Computed values

[PBE] Nb3SrAg3O10 (space group Fmm2): ΔHf = -2.04 eV/atom
[r2SCAN] Fe3Mn4NiO8 (space group R-3m): ΔHf = -1.52 eV/atom
[r2SCAN+rVV10] HfNaON (space group P21/m): ΔHf = -2.26 eV/atom
[HSE06] boron oxide (space group Cc): ΔHf = -2.46 eV/atom; vs experiment: B2O3 (α (hexagonal), P3121): formation enthalpy -1272.8 kJ/mol (single crystal)
[r2SCAN+rVV10] YRuO3 (space group Pnma): ΔHf = -2.50 eV/atom
[r2SCAN] SrMn3Cu2Bi4 (space group P-3m1): ΔHf = -0.18 eV/atom
[r2SCAN] WCdCa2O6 (space group P21/c): ΔHf = -2.64 eV/atom
[r2SCAN] YCuAs2 (space group P4/nmm): ΔHf = -0.93 eV/atom
[r2SCAN+U] Fe2Li5O8 (space group P2): ΔHf = -1.59 eV/atom
[r2SCAN] Pt2TcLi (space group P-6m2): ΔHf = -0.25 eV/atom
[r2SCAN+rVV10] Cs3Co4Se4Cl2 (space group I4/mmm): ΔHf = -1.00 eV/atom
[HSE06] PdCu2Cl4 (space group Cmce): ΔHf = -0.59 eV/atom
[r2SCAN] KZn4SbAs2 (space group P4/mmm): ΔHf = -0.31 eV/atom
[r2SCAN+rVV10] 1T-Lu2CCl2 (space group P-3m1): ΔHf = -1.88 eV/atom
[r2SCAN+U] MnFe2TiO6 (space group R3): ΔHf = -2.25 eV/atom
[r2SCAN] Ba2Cu6S5 (space group P-4m2): ΔHf = -0.78 eV/atom
[r2SCAN] Pt2Pd4Eu2B (space group Imm2): ΔHf = -0.76 eV/atom
[PBE] CaGe2O5 (space group P-1): ΔHf = -2.05 eV/atom
[r2SCAN] SnNa2S3 (space group C2/m): ΔHf = -1.03 eV/atom
[r2SCAN+rVV10] strontium selenite (space group P21/m): ΔHf = -2.11 eV/atom; vs experiment: SrSeO3 (phase not stated): formation enthalpy -1051.8 kJ/mol (298.15 K, reaction calorimetry)
[PBE+U] FeBa4O5 (space group Cmcm): ΔHf = -2.54 eV/atom
[r2SCAN] AlBeB (space group P-3m1): ΔHf = -0.06 eV/atom
[r2SCAN] ThMn2Co3 (space group P6/mmm): ΔHf = -0.07 eV/atom
[r2SCAN] Gd3AlC (space group Pm-3m): ΔHf = -0.39 eV/atom